formula & symmetry & case & theory & remark & result \\
\hline
cubic ordered Mg₀.₂₅Zn₀.₇₅Se & P4̄3m & Er incorporated on the Mg sublattice, alloy with an ordered atomic arrangement & DFT-r2SCAN & - & distance between Er and its nearest neighbor Se in the +1 charge state 2.69 Å; off-center displacement of Er (charge state +1) 0.02 Å \\
zinc-blende InP & F-43m & S on P's site next to interstitial H, in its lowest form at each charge & DFT-HSE06 & the pair may not be bound & change in charged-state formation energy at EF = VBM, q = +2, hydrostatic ΔV/V = -1.5% 120 meV; change in charged-state formation energy at EF = VBM, q = +2, hydrostatic ΔV/V = +1.5% -118 meV; change in defect formation energy at +2% biaxial strain in the (001) plane, most favorable orientation, charge state +2, Fermi level at the VBM 86 meV; strain-induced shift in formation energy for the lowest-energy defect orientation, uniaxial stress along [110], -1% strain, q = +2, EF = E_VBM 127 meV; strain-induced shift in formation energy for the lowest-energy defect orientation, uniaxial stress along [110], +1% strain, q = +2, EF = E_VBM 13 meV \\
AlN & - & Ge incorporated on the Al sublattice next to Zn incorporated on the Al sublattice, charge -1, spin 1/2, about C1 symmetry, nucleus: Zn with 4 N at 2.01 to 2.06 Å, part of the defect, 3.24 Å from the atom with the most spin & DFT-HSE06 & this charge is never the stable one; the isotropic part lacks core polarization & a_iso(⁶⁷Zn) 0.22 MHz; b(⁶⁷Zn) (hyperfine convention A∥ = a + 2b) 0.06 MHz \\
cubic HfC & Fm3̄m & Au diffusion via vacancies, occupying the C lattice site, associated with a missing C atom & PBEsol on r2SCAN geometries & not checked against measurements & solute–vacancy binding energy (positive = attractive) 0.16 eV \\
Au_6 on clean rutile TiO₂(110) & - & not reacted with the substrate & r2SCAN+rVV10 & this method missed its lab check; depends on the slab's thickness & energy of the heaped or upright form relative to the flat-lying form -0.11 eV \\
4H-SiC & - & O incorporated on the C sublattice next to Sc incorporated on the Si sublattice, hk pair with h on the C sublattice and k on the Si sublattice, net magnetic moment 0 μB when the charge is +1 and 1 μB when it is 0 & HISS & - & configuration coordinate displacement ΔQ for the +1/0 transition 2.86 amu^½ Å; ΔR_max between charge states +1 and 0 0.52 Å \\
SiH₃CH₃* → CH₃* + SiH₃* on Cl-precovered (6.9 nm⁻²) Ni/Si-terminated NiSi(111) & - & surface cell area 1.16 nm² & RPBE//rev-vdW-DF2 & the barrier may be too high, as the path starts above the reactants' lowest state; the saddle has no imaginary mode on a rigid slab; the layer rearranges into a higher form than its reference, and a lower one may exist & ETS − E(gas-phase reactant) 2.96 eV \\
Ru(0001) with 0.25 ML of O in hcp hollows, (2×2) & - & band of the antisymmetric deformation of CH3 bonded to O (2 modes per cell) at the reacting site after the step MeOH → OMe* + H* (MeOH dissociates at a bond to H), cell area 1.0 nm² & rev-vdW-DF2 & such values missed their lab check in r2SCAN+rVV10; the product may have lower forms & mean harmonic wavenumber weighted by IR intensity 1418 cm-1 \\
step from cyclo[CH₂CH₂CHCHCH₂CHCHCH]* and O* (initial state) to cyclo[CCHCH₂CH₂CHCHCH₂CH]* and OH* (final state) on the Pt(111) facet & - & - & rev-vdW-DF2 & this method missed its lab check & activation energy relative to the separately adsorbed reactants 1.55 eV \\
GaAs & - & Cd incorporated on the Ga sublattice, most stable geometry for each charge state & DFT-HSE06 & - & change in charged-state formation energy at EF = VBM, q = -1, hydrostatic ΔV/V = -1.5% 66 meV; change in charged-state formation energy at EF = VBM, q = -1, hydrostatic ΔV/V = +1.5% -65 meV; formation energy at -2% (001) biaxial strain relative to the unstrained crystal, charge state -1, Fermi level at the valence band maximum 13 meV; formation energy at +2% (001) biaxial strain relative to the unstrained crystal, charge state -1, Fermi level at the valence band maximum -243 meV; formation energy relative to the unstrained crystal at -1% strain under [110] uniaxial stress, charge -1, Fermi energy at the valence band edge -36 meV; formation energy relative to the unstrained crystal at +1% strain under [110] uniaxial stress, charge -1, Fermi energy at the valence band edge -59 meV \\
Sb2Te3 & - & recoiling Te atom, tetradymite structure, bonded to 6 Sb, 140-atom cell at 0 K, at r2SCAN+rVV10's lattice, kicked along [0.09 0.91 -1 -0.23], 41° from pointing at a bonded neighbour, on a line that passes 0.9 Å from the Te atom 4.3 Å ahead, one trajectory after a recoil of 17.2 eV & HSE06 on r2SCAN geometries & not checked against measurements & maximum potential energy along the trajectory relative to the perfect crystal 11.72 eV \\
HfSiO4 & I41/amd & Al on Si's site next to P on Si's site, charge +1, spin 1/2, about Cs symmetry, nucleus: O with 1 Si at 1.63 Å and 2 Hf at 2.12 to 2.27 Å, 2.81 Å from the atom with the most spin, mean of 2 alike & DD-PBE0 on HSE06 geometries & - & a_iso(¹⁷O) -2.59 MHz; ¹⁷O dipolar hyperfine coupling T (A∥ = a_iso + 2T) -2.93 MHz; ¹⁷O quadrupolar coupling constant CQ -2.68 MHz; net unpaired spin inside the atomic Voronoi polyhedron 0.014 electrons \\
ZnSe & - & In incorporated on the Zn sublattice next to a Se vacancy defect, most stable geometry for each charge state & DFT-HSE06 & not checked against measurements & change in charged-state formation energy at EF = VBM, q = -1, hydrostatic ΔV/V = -1.5% -94 meV; change in charged-state formation energy at EF = VBM, q = -1, hydrostatic ΔV/V = +1.5% 71 meV; change in defect formation energy at -2% biaxial strain in the (001) plane, most favorable orientation, charge state -1, Fermi level at the VBM -402 meV; change in defect formation energy at +2% biaxial strain in the (001) plane, most favorable orientation, charge state -1, Fermi level at the VBM -116 meV; strain-induced shift in formation energy for the lowest-energy defect orientation, uniaxial stress along [110], -1% strain, q = -1, EF = E_VBM -129 meV; strain-induced shift in formation energy for the lowest-energy defect orientation, uniaxial stress along [110], +1% strain, q = -1, EF = E_VBM -44 meV \\
gaseous Ga(EtCp) & - & name: (ethylcyclopentadienyl)gallium & binary-encounter-Bethe (BEB) theory on G0W0 levels//ωB97X-D3(BJ) & not checked against measurements & electron energy at the ionization cross section maximum 70 eV \\
amorphous In-Ga mixed oxide with a molar In-to-Ga ratio of 2:1 & - & In atom (bonded to 5 O; 2.59 Å from the defect) at an O vacancy holding one H (charge -1; as H on metal; the missing O was bonded to 2 In and 1 Ga; nearest metals In at 1.6 Å, Ga at 1.8 Å, In at 2.2 Å, In at 3.5 Å and In at 3.5 Å) & HSE06 on r2SCAN geometries & such values missed their lab check, which had only other elements; a learned potential made the glass; it may ionize in a larger cell; metals trap two of the electrons, and in HSE06 such forms are almost never as stable as charge +1 & nuclear quadrupole interaction constant C_Q(¹¹⁵In) -309 MHz \\
GaN(0001) with a 3/4 ratio of F to top-layer Ga, after replacement of 2.9 N per nm² with 3 F per N & - & reaction N(surface) + 3 HF(g) → 3 F(surface) + NH3(g), 1.05 nm² surface cell & RPBE//r2SCAN+rVV10 & not checked against measurements; a rebuilt layer, which a real surface needn't reach; the polar slab has an unscreened field & average ΔE of reaction over the coverage range from zero to the present coverage -1.83 eV; avg. reaction energy, initial coverage 1.9 nm⁻², final coverage as stated -2.45 eV \\
ZnO & - & S incorporated on the O sublattice next to an O vacancy defect, net spin moment: 0 μB for charge +2, 1 μB for charge +1, metastable defect configuration for charge +1 & DFT-HSE06 & one charge is never the lowest (negative U) & configuration coordinate displacement ΔQ for the +2/+1 transition 6.70 amu^½ Å; ΔR_max between charge states +2 and +1 0.45 Å \\
reaction Al(CH3)2Cl* → Al(CH3)Cl* + CH3* on Al-terminated γ-TiAl(110) precovered with 17.5 Al per nm² & - & surface cell area 1.37 nm² & harmonic transition-state theory on optB88-vdW//rev-vdW-DF2 & the same calculation in rev-vdW-DF2 missed its lab check on clean surfaces' barriers; the barrier may be too high, as the path starts above the reactants' lowest state; may be too fast, as any rise to the separated fragments isn't counted & log₁₀ of the surface reaction probability per collision from the gas phase at 300 °C -0.4 \\
substitutional Sn on Cu sites at the θ-CuAl₂ (112)[11̄0] symmetric tilt boundary & - & 1.21 solute atoms/nm² & RPBE & not checked against measurements; may include another fault beside the boundary; a lower structure may exist & energy of segregation from the same kind of site in bulk CuAl₂ to the most stable site (negative if bound) -0.35 eV \\
cubic BN & - & O incorporated on the N sublattice next to Si incorporated on the B sublattice, spin-1/2 center with charge +1, near-Cs symmetry & r2SCAN on HSE06 geometries & this charge is never the stable one & total spin-up minus spin-down population of the B atoms 0.56 electrons; total spin-up minus spin-down population of the N atoms 0.15 electrons; total spin-up minus spin-down population of the O atoms 0.12 electrons; total spin-up minus spin-down population of the Si atoms 0.16 electrons \\
α-Al₂O₃ (surface orientation (0001), no adsorbates) & - & ordered monolayer of the carboxylic acid C12H25NO2 (R-COOH → RCOO* + H*, R = 11-aminoundecyl, H* on a surface anion) & r2SCAN+rVV10 on rev-vdW-DF2 geometries & this kind of calculation missed its lab check & most stable coverage by energy per molecule (among 2.56, 3.41 and 5.11) 3.41 molecules/nm² \\
cubic TiN & Fm3̄m & interstitial C (Cᵢ) diffusion, host N pushed off its site and replaced by C in the relaxed initial state & RPBE + harmonic transition-state theory on rescaled r2SCAN geometries and vibrations & not checked against measurements; a lower path may have been missed; most of the impurity would be trapped at vacancies, so a measured diffusivity would be lower & log₁₀ D (D in m²/s) at 100 °C -29.9; log₁₀ D (D in m²/s) at 400 °C -19.7; log₁₀ D (D in m²/s) at 800 °C -15.0; effective activation energy of diffusivity, −kB d(ln D)/d(1/T), at 400 °C 1.69 eV; base-10 logarithm of the Arrhenius prefactor for diffusion in m²/s at 400 °C -7.0 \\
Si substituting for Hf at the (011) twin boundary in monoclinic HfO2 & - & charge 0, one solute atom per 1.13 nm² & DFT-HSE06 & not checked against measurements; the cut leaves faces that lie above the crystal's plain ones & effect of solute on work of separation, per solute atom, Rice-Wang (positive = cohesion-enhancing, negative = embrittling), ground-state solute site on either fracture surface -0.15 eV \\
clean W(110) surface & - & surface W atom (bonded to 10 W, and to 2 C of the adsorbate; 0.1 Å above the adsorbate-free surface's top heavy atom) beside intact adsorbed C2H4, adsorbed at an areal density of 0.88/nm² & r2SCAN ΔSCF on r2SCAN+rVV10 geometries & its lab check passed, but had no case like this & W 4f7/2 core-level binding energy (CLBE, Fermi-level reference, aligned to one measured peak) 31.31 eV; W 4f7/2 chemical shift referenced to the substrate's own W 4f7/2 line -0.08 eV; initial-state component of the W 4f7/2 binding energy shift with respect to the substrate line 0.03 eV; W 4f7/2 final-state shift vs. the substrate line -0.11 eV \\
a bilayer of WSiGeN4 (N-Si-N-W-N-Ge-N from the bottom) on MoSi2N4 in AbBcBbA AbBcBbA stacking & - & sites lettered from the bottom, anions in capitals, strained to a common lattice & r2SCAN+rVV10 & not checked against measurements & energy relative to AbBcBbA BcCaCcB stacking 67.08 meV per unit cell; perpendicular distance between facing atomic planes of neighbouring layers 3.499 Å; electrostatic potential step Δφ across the slab (vacuum above minus below) -556.2 mV \\
O vacancy filled by one H in amorphous InGaZnO₄ & - & avg. over sites & HSE06 (relaxed in HSE06) + transition-state theory with r2SCAN prefactors & a learned potential made the glass; not checked against measurements; in r2SCAN it would probably ionise first at some sites & log10 rate constant (s⁻¹) at 100 °C for M–H → M′–H transfer over the lowest barrier, q = +1 -11.3; log10 rate constant (s⁻¹) at 250 °C for M–H → M′–H transfer over the lowest barrier, q = +1 -4.3; log10 rate constant (s⁻¹) at 400 °C for M–H → M′–H transfer over the lowest barrier, q = +1 -0.4 \\
reaction 19 HfSi(s) + HfCp2Cl2(g) → 19/2 HfSi2(s) + 10 HfC(s) + 1/2 HfCl4(g) + 5 H2(g) & - & - & rev-vdW-DF2 & this method missed its lab check, putting depositions too far uphill & ΔE_elec of reaction -5.40 eV; free energy of reaction, ΔGr, at 200 °C and a partial pressure of 1 bar for each gas -9.36 eV; free energy of reaction, ΔGr, at 300 °C and a partial pressure of 1 bar for each gas -9.87 eV; free energy of reaction, ΔGr, at 400 °C and a partial pressure of 1 bar for each gas -10.42 eV \\
transition state of the gas-phase abstraction Rh(EtCp)(cod) + H → Rh(cyclo[C(CHCH3)CHCHCHCH])(cod) + H2 & - & doublet path; cod: 1,5-cyclooctadiene & ωB97X-D3(BJ) & - & magnitude of the imaginary wavenumber 1367 cm-1; Hirshfeld charge of the first reactant fragment 0.04 e; fragment spin population of reactant 1 0.50 \\
bond cleavage in Ta(NH₂)I₄* yielding Ta(NH₂)I₃* + I* on ε-TaN(101̄1) terminated by N atoms & - & - & r2SCAN+rVV10//rev-vdW-DF2 & the same calculation in rev-vdW-DF2 missed its lab check & activation energy from the adsorbed reactant 0.06 eV \\
Si & - & Al at a substitutional site next to Se at a substitutional site, charge 0, spin 1/2, about C3v symmetry, nucleus: Si with 4 Si at 2.35 to 2.36 Å, 5.81 Å from the atom with the most spin, mean of 6 alike & DFT-HSE06 & probably depends on the cell's size; the isotropic part lacks core polarization & eigenvalue of A(²⁹Si) closest to zero -18.1 MHz; ²⁹Si principal hyperfine coupling constant (intermediate in magnitude) -18.4 MHz; largest-magnitude principal value of the ²⁹Si hyperfine tensor -19.9 MHz \\
Y₂O₃ (amorphous) & - & one N2 molecule & PBE0-D3(BJ) on r2SCAN+rVV10 geometries & not checked against measurements; a learned potential made the glass; in some cells the gas is partly an ion, which semilocal DFT favours, or a lower path may be missing, or one of the path's saddles is unconfirmed, so the barrier may be too low & permeation energy barrier ΔE_perm (top of the easiest pathway through the glass, with the free gas as zero), median value for 5 cells 3.49 eV \\
Ir(CH₂CHCH₂)(CO)₃* on CO-precovered Ir(111), 5.6 CO nm⁻² & - & surface cell area 1.61 nm² & RPBE//rev-vdW-DF2 & the same calculation in rev-vdW-DF2 missed its lab check on clean surfaces; a bond is so stretched that an adsorbate may be little more than its pieces; a ligand is bound by another atom than usual; an adsorbed state may be short-lived; it may split as it lands & weakening of adsorption relative to the clean surface (positive if weaker) 1.31 eV \\